BSi$_2$Ti$_6$ (space group P$\bar{6}$2m), r2SCAN structure by HSE06 + Boltzmann transport with a constant mean free path (remark: not checked against measurements) → three-axis-averaged transverse orbital Δρ/ρ(0) at Bℓ = 100 T nm (ℓ the mean free path) 0.38 %, three-axis-averaged transverse orbital Δρ/ρ(0) at Bℓ = 1000 T nm (ℓ the mean free path) 21 %, orbital LMR at B × MFP = 100 T nm (mean of three axes) 0.20 %, orbital LMR at B × MFP = 1000 T nm (mean of three axes) 10 %
a stack of SiO2 on Si(001) (model 2), interface 1 by DFT-r2SCAN (remark: one small model of the interface; the same calculation in HSE06 missed its lab check) → ΔE$_V$ = E$_V$(Si) − E$_V$(a-SiO$_2$) 3.16 eV, height of the amorphous SiO$_2$ conduction band edge above that of Si 2.44 eV
gas-phase dissociative electron attachment e⁻ + GeMe3(OAc) → GeMe3⁻ + OAc by r2SCAN-D4//ωB97X-D3(BJ) (remark: not checked against measurements) → thermodynamic threshold energy at 0 K 2.91 eV
otherwise hydrogen-covered silicon (001)-(2×1) surface, reaction BCl3(g) → BCl2* + Cl* (dissociative adsorption; BCl2 goes to the Ge atom and Cl to the Si atom) at the two atoms of one dimer (bare Si and bare Ge), 2.36 nm² cell by HSE06-D3(BJ)//r2SCAN+rVV10 (remark: not checked against measurements) → E$_{ads}$ before reaction (negative = bound) -0.50 eV, ΔE$_{rxn}$ from the separated reactants to the product -2.19 eV
diamond cubic Si (space group Fd-3m), Ge on Si's site next to interstitial Cr, charge +1, spin 5/2, about C2v symmetry, nucleus: Ge with 4 Si at 2.39 to 2.47 Å and 1 Cr at 2.78 Å, part of the defect, 2.78 Å from the atom with the most spin by DFT-HSE06 → N↑ − N↓ in the atom's Voronoi cell 0.046 electrons, p contribution to the site's PAW-sphere spin magnetisation 0.010 electrons, atomic d spin population ρ$_d$ (PAW sphere) 0.004 electrons
Et2S adsorbed on bare Cu(111), coverage 1.14 per nm², intact by rev-vdW-DF2 (remark: the same calculation in r2SCAN+rVV10 missed its lab check) → adsorption energy (negative if bound) -1.01 eV
α-cristobalite SiO$_2$(101) with single silanols (one OH per surface Si) at 4.9 per nm², reaction O-Hf(C5H5)(NMe2)2* + O3 → O-Hf(NMe2)2(C5H5O3)* (oxidant's insertion; following O-H* + HfCp(NMe2)3 → O-Hf(C5H5)(NMe2)2* + HNMe2; the grafted Hf is bonded to one O of the surface), 1.63 nm² cell by r2SCAN+rVV10 (remark: not checked against measurements; a lower path may exist; a spin crossing wasn't calculated; an electron probably moves on adsorption; its electronic state is in doubt; one determinant describes ozone poorly; the surface has already gained unpaired spins) → activation barrier from the adsorbed state 0.47 eV
WCl$_5$* on m-HfO$_2$(001) fluorinated with 7.6 bridging F per nm², coverage 0.95 per nm², intact by r2SCAN+rVV10 (remark: one of several forms of this termination; the surface is metastable, as it has a lower form) → shortest bond from adsorbate Cl to surface Hf 2.55 Å, shortest bond from adsorbate W to surface O 1.89 Å, largest change in d(W–Cl) from the free to the adsorbed molecule 0.380 Å
amorphous InGaZnO$_4$ (a-InGaZnO$_4$), O atom (bonded to 2 Ga and 1 Zn; 3.66 Å from the defect) at interstitial H (charge -1; as a hydroxyl; nearest metals Zn at 2.4 Å, Ga at 2.5 Å, Ga at 2.7 Å, Zn at 2.9 Å and Zn at 2.9 Å) by HSE06 on r2SCAN geometries (remark: such values missed their lab check; a learned potential made the glass; it may ionize in a larger cell; metals trap two of the electrons, and in HSE06 such forms are almost never as stable as charge +1) → ¹⁷O NMR quadrupolar coupling parameter C_Q 5.80 MHz
bare Ru(0001), reaction [C5H14NSi]* + Ta(NMe2)5 → NMe2* + [C5H14NSi]Ta(NMe2)4* (Ta(NMe2)5 = pentakis(dimethylamido)tantalum) at a full inhibitor layer of (dimethylamino)trimethylsilane (bound by SiMe3(NMe2) → SiC5H14N* + ½ H2; 1.9 per nm²), 1.57 nm² cell by optB88-vdW//r2SCAN+rVV10 (remark: not checked against measurements; from a constrained structure, not a true saddle) → E$_{TS}$ relative to the separated reactants 2.42 eV, E$_a$ from the adsorbed state 3.24 eV
dipolar dissociation (DD) channel e⁻ + NiHCl → Cl⁻ + [NiH]⁺ + e⁻ (gas phase) by CCSD(T)//ωB97X-D3(BJ) (remark: not checked against measurements) → thermodynamic threshold energy at 0 K 8.44 eV
decomposition of adsorbed CCC to adsorbed C2 and adsorbed atomic carbon on Si-terminated NbSi$_2$(10$\bar{1}$2) by optB88-vdW//rev-vdW-DF2 (remark: not checked against measurements; the surface itself rearranges) → ΔE$_r$ (each adsorbed species calculated separately) 0.86 eV
gaseous GaCl(OiPr), name: chloro(isopropoxo)gallium by PBE0-D3(BJ)//ωB97X-D3(BJ) (remark: not checked against measurements; the ion is at best metastable) → IP_ad 7.46 eV
Nb$_2$Se$_3$ (space group P2$_1$/m), r2SCAN structure, axes b < a < c by PBEsol + Boltzmann transport with a constant mean free path (remark: not checked against measurements) → three-axis-averaged transverse orbital Δρ/ρ(0) at Bℓ = 100 T nm (ℓ the mean free path) 4.0 %, three-axis-averaged transverse orbital Δρ/ρ(0) at Bℓ = 1000 T nm (ℓ the mean free path) 99 %, orbital LMR at B × MFP = 100 T nm (mean of three axes) 2.1 %, orbital LMR at B × MFP = 1000 T nm (mean of three axes) 37 %
ligand dissociation over Al-terminated RuAl(100) (*Ru(CH$_2$C(CH)CH$_2$) → *Ru + *CH$_2$C(CH)CH$_2$) by RPBE//rev-vdW-DF2 → reaction barrier measured from the adsorbed reactant 0.73 eV
Ru$_{37}$Ta$_{37}$N$_{26}$ (amorphous), without spin, neighbours within 0.45 Å of the summed covalent radii by DFT-r2SCAN (remark: a learned potential made the glass) → mean number of Ru neighbors around Ta 5.88, Ta-Ta partial coordination number 6.43